rutile MgF2 (P42/mnm), interstitial As by r²SCAN with HSE06 band edges (remark: a lower state may be missing; the host's gap may be too narrow) => E(+/0) - E_VBM 6.28 eV, E_CBM - E(+/0) 3.19 eV, E(0/-) - E_VBM 6.88 eV, E_CBM - E(0/-) 2.59 eV, E(-/2-) - E_VBM 7.83 eV, E_CBM - E(-/2-) 1.63 eV